First-principles data

With Boltzmann equation in the hybrid HSE06, we obtain for orthorhombic Al4O7Si (#31) a HSE06 BTE fraction of phonon thermal conductivity arising from intermode tunneling at room temperature of 5.87 %, a ratio of largest to smallest principal lattice thermal conductivity at room temperature from the phonon Boltzmann equation at the HSE06 level of 1.52, a phonon thermal conductivity κph at room temperature in the direction of poorest heat conduction, calculated with HSE06 of 6.36 W/m-K, a HSE06-BTE average phonon linewidth normalized by frequency at room temperature of 1.22 % and an orientationally averaged κph at room temperature from the BTE with HSE06 force constants of 7.81 W/m-K.

With r2SCAN+DMFT at 600 K with a fixed double counting, paramagnetic, with an assumed rate for phonons, we obtain for tetragonal Co3MoTi4 (#123) (double counting: fixed, bands: r2scan, kelvin: 600) (remark: with mostly assumed scattering) an electrical resistivity at 600 K from dynamical mean-field theory of 56 micro-ohm cm and a thermoelectric power calculated within DMFT at 600 K of -7 μV K⁻¹.

Calculations on orthorhombic Bi3HfZr2 (#63) with r2SCAN yield a ρ of 10.89 g cm⁻³, an energy relative to competing phases of -9 meV per atom, a cohesive energy of 4.51 eV/atom and a density of states at the Fermi level of 0.57 per eV per atom.

Calculations on Sr4Fe4O11 (Cmmm) (gap: own, wavelength: 365, period: 100, width: 30, height: 150) with Meep, on r2SCAN yield an extinction ratio of the wire grid at 365 nm of 20.4 dB and a 365 nm transmittance as a wire-grid polarizer of 65 %.